Computed values

ordered GaTe$_{0.5}$Se$_{0.5}$ (P6$_{3}$mc), two-dimensional (2D) nanosheet, 4 monolayers
functional: revTPSS
electron effective mass m*: 0.15 m_e

indium aluminum gallium oxide (In$_{2}$AlGaO$_{6}$) (Cm)
functional: PBE
electron effective mass m*: 0.22 m_e

rubidium palladium platinum chloride (Rb$_{4}$PdPtCl$_{8}$) (I4/mmm)
functional: PBEsol
remark: doubtful
electron effective mass m*: 1.40 m_e

InTe (P-6m2), sheet, 2 layers
functional: LDA
remark: doubtful
electron effective mass m*: 0.12 m_e

Mg$_{2}$SnGeO$_{6}$ (Cm)
functional: PBE+D3(BJ)
electron effective mass m*: 0.26 m_e

Cd$_{2}$MgHgS$_{2}$Te$_{2}$ (Cm)
functional: r2SCAN
electron effective mass m*: 0.13 m_e

tantalum niobium vanadium oxide (Ta$_{2}$NbVO$_{10}$) (Pm)
functional: PBEsol
remark: doubtful
electron effective mass m*: 1.90 m_e

Hf$_{2}$Sn$_{3}$S$_{5}$Se$_{5}$ (P3m1)
functional: PBE+D3(BJ)
electron effective mass m*: 0.47 m_e

Zr$_{4}$N$_{4}$Cl$_{3}$Br, two-dimensional (2D) nanosheet
functional: r2SCAN
electron effective mass m*: 0.36 m_e

BaSrZrTiO$_{6}$ (F-43m)
functional: PBE
electron effective mass m*: 0.63 m_e

BiSbSTe$_{2}$ (R3m), two-dimensional (2D) nanosheet, layer number N = 1
functional: r2SCAN+D3(BJ)
electron effective mass m*: 0.12 m_e

SrCaPb$_{2}$Ti$_{4}$O$_{12}$ (I4/mmm)
functional: rVV10
remark: doubtful
electron effective mass m*: 0.64 m_e

KLiTa2O6 (C2)
functional: r2SCAN
remark: doubtful
electron effective mass m*: 2.38 m_e

SrPbHf2Si6O18 (P312)
functional: PBEsol
electron effective mass m*: 1.40 m_e

magnesium indium selenide (MgIn$_{2}$Se$_{4}$) (R-3m), two-dimensional (2D) nanosheet, layer number N = 1
functional: PBEsol+D3
electron effective mass m*: 0.16 m_e

ordered AlP$_{0.2}$As$_{0.8}$ (R3m)
functional: PBE+D3
electron effective mass m*: 0.33 m_e